Calculated properties

At the r²SCAN+D3(BJ) level, Ga7AlTe4Se4 (P3m1) shows a calculated largest energy gap near the Fermi level of 0.531 eV and a calculated occupied-unoccupied gap of 0.531 eV.